DFT results

| formula | space group | case | method | result |
|---|---|---|---|---|
| orthorhombic Ga2SeS2 | Imm2 | temperature: 300 K | r2SCAN meta-GGA | lattice thermal conductivity 11 W/(m K); isotopically pure lattice thermal conductivity 11 W/(m K); lattice thermal conductivity in 100 nm grains 6.3 W/(m K); lattice thermal diffusivity 6.5 mm²/s; isochoric heat capacity 1.64 MJ/(m³ K); heat capacity weighted anharmonic linewidth percent of frequency 0.92 |
| Co2FeGeO6 | R3 | at 600 K | r²SCAN+U | lattice thermal conductivity (a) 7.4 W/(m K); lattice thermal conductivity (b) 7.4 W/(m K); lattice thermal conductivity (c) 6.2 W/(m K) |
| monoclinic Ag2Ga2GeO6 | C2/m | temperature: 300 K | r2SCAN meta-GGA | lattice thermal conductivity 17 W/(m K); isotopically pure lattice thermal conductivity 17 W/(m K); lattice thermal conductivity in 100 nm grains 9.8 W/(m K); lattice thermal diffusivity 6.8 mm²/s; isochoric heat capacity 2.50 MJ/(m³ K); heat capacity weighted anharmonic linewidth percent of frequency 1.7 |
| NiPO4 | Pnma | at 600 K | r²SCAN+U | lattice thermal conductivity 3.6 W/(m K); isotopically pure lattice thermal conductivity 3.6 W/(m K); lattice thermal conductivity in 100 nm grains 2.9 W/(m K); lattice thermal diffusivity 1.0 mm²/s; isochoric heat capacity 3.46 MJ/(m³ K); heat capacity weighted anharmonic linewidth percent of frequency 4.1 |